Simulation summary

We ran r2SCAN on HSE06 geometries on interstitial platinum in wurtzite GaN (charge +3, spin 1/2, about C1 symmetry, nucleus: Ga with 4 N at 1.89 to 1.99 Å and 1 Ga at 2.73 Å, 3.94 Å from the atom with the most spin) (remark: this charge is never the stable one; the isotropic part lacks core polarization; in a test radical the isotropic part was over 25% off the all-electron value) and found that its A<sub>iso</sub>(⁶⁹Ga) is 16.2 MHz and its ⁶⁹Ga anisotropic hyperfine parameter b (A∥ = a + 2b) is 7.50 MHz.